Computed values

Task: estimate the PBE result for trigonal ordered W0.5Mo0.5N (P3m1) (+2.25% uniaxial strain along [0001], other dimensions held).
Answer: DOS within ~0.2 eV of E_F 0.709 states/eV per atom, energy relative to the unstrained structure 11.06 meV atom⁻¹ and tension-positive uniaxial stress 13.38 GPa

Task: estimate the AM05 result for tetragonal AsGa3N2 (I-4m2).
Answer: DOS within ~0.2 eV of E_F 0.089 states/eV per atom

Task: estimate the r2SCAN result for trigonal PtRu2 (P-3m1).
Answer: DOS within ~0.2 eV of E_F 0.978 states/eV per atom and average Fermi velocity 5.484 10⁵ m/s

Q: What does r2SCAN give for delta-Sb2Te (remark: doubtful)?
A: The DOS within ~0.2 eV of E_F is 0.095 states/eV per atom.

Q: What does PBEsol give for tetragonal C5Si3Ta2 (I-4m2)?
A: The DOS within ~0.2 eV of E_F is 0.421 states/eV per atom.

Task: estimate the PBEsol result for rhombohedral Ge2PbSn (R3m) (+0.5% uniaxial strain along [0001]).
Answer: DOS within ~0.2 eV of E_F 0.136 states/eV per atom

Task: estimate the r2SCAN result for tetragonal HfO4W (P4/mmm).
Answer: DOS within ~0.2 eV of E_F 0.689 states/eV per atom

Task: estimate the GFN1-xTB (tight binding) result for tetragonal Ge2Si (I4/mmm).
Answer: DOS within ~0.2 eV of E_F 0.442 states/eV per atom, average Fermi velocity 9.321 10⁵ m/s and total energy with respect to the P3m1 structure 500.3 meV atom⁻¹

Q: What does r2SCAN give for trigonal GaIn2P2Sb (P3m1)?
A: The DOS within ~0.2 eV of E_F is 0.070 states/eV per atom.

Q: What does LDA give for InSn5 (F222) (+1% biaxial strain in the (001) plane)?
A: The DOS within ~0.2 eV of E_F is 0.516 states/eV per atom.

Q: What does r2SCAN give for FeSi-type AlPt (remark: doubtful)?
A: The DOS within ~0.2 eV of E_F is 0.157 states/eV per atom.

Task: estimate the revPBE result for cubic LaTiO3 (Pm-3m) (on the lattice of InTiO3).
Answer: DOS within ~0.2 eV of E_F 0.423 states/eV per atom

Task: estimate the GFN1-xTB (tight binding) result for NbMoS3Se (P3m1).
Answer: DOS within ~0.2 eV of E_F 0.785 states/eV per atom

Task: estimate the PBE result for Nb3Ga (Pm-3n) (on the lattice of V3Ga).
Answer: DOS within ~0.2 eV of E_F 0.957 states/eV per atom

Task: estimate the PBEsol result for cubic Fe4TiY (F-43m) (on the lattice of YHfFe4) (remark: doubtful).
Answer: DOS within ~0.2 eV of E_F 0.734 states/eV per atom, spin polarization near E_F 11.14 % and maximum local spin moment 1.948 μB

Task: estimate the PW91 result for hexagonal ordered Sn0.5Ge0.5 (P63mc) (-1.2% uniaxial strain along [0001]).
Answer: DOS within ~0.2 eV of E_F 0.043 states/eV per atom, energy relative to the unstrained structure 1.389 meV atom⁻¹ and tension-positive uniaxial stress -1.204 GPa

Task: estimate the PBE result for trigonal CoCuSn2 (P-3m1).
Answer: DOS within ~0.2 eV of E_F 0.623 states/eV per atom and average Fermi velocity 5.543 10⁵ m/s

Task: estimate the revTPSS result for tetragonal Co2Fe3Pd (P4/mmm).
Answer: DOS within ~0.2 eV of E_F 0.628 states/eV per atom, spin polarization near E_F -56.13 % and maximum local spin moment 2.889 μB

Q: What does PBEsol give for rhombohedral Co2NbScSn2 (R3m)?
A: The DOS within ~0.2 eV of E_F is 1.152 states/eV per atom.

Task: estimate the WC result for FeB-type lanthanum monosilicide (Pnma).
Answer: DOS within ~0.2 eV of E_F 0.924 states/eV per atom

Task: estimate the PBEsol result for cubic tantalum(II) oxide (TaO) (Pm-3m).
Answer: DOS within ~0.2 eV of E_F 0.297 states/eV per atom, Hill-averaged shear modulus G_H 181.4 GPa, Young's modulus (Voigt–Reuss–Hill average) 448.7 GPa, C11 621.5 GPa, C12 115.4 GPa and C44 144.8 GPa

Q: What does LDA give for columbium (Nb)?
A: The DOS within ~0.2 eV of E_F is 1.538 states/eV per atom and the average Fermi velocity is 5.541 10⁵ m/s.

Q: What does PBE give for fcc elemental tantalum?
A: The DOS within ~0.2 eV of E_F is 1.231 states/eV per atom and the average Fermi velocity is 5.498 10⁵ m/s.

Task: estimate the PBE result for trigonal HfMo3N4 (P-3m1) (+6.75% shear strain between [1-100] and [0001]).
Answer: DOS within ~0.2 eV of E_F 0.371 states/eV per atom